Simulation summary

When an O atom (bonded to 1 In, 1 Ga and 1 Zn; 2.58 Å from the defect) at interstitial H (charge -1; as H on metal; nearest metals Zn at 1.6 Å, In at 1.8 Å, Zn at 3.0 Å, Ga at 3.2 Å and In at 3.3 Å) in amorphous InGaZnO4 cooled from the melt at 270 K/ps is calculated with HSE06 on r2SCAN geometries (remark: such values missed their lab check; a learned potential made the glass; usually not the lowest form at this charge; includes a lasting rearrangement of the glass), the ¹⁷O quadrupolar coupling constant C_Q is 5.64 MHz.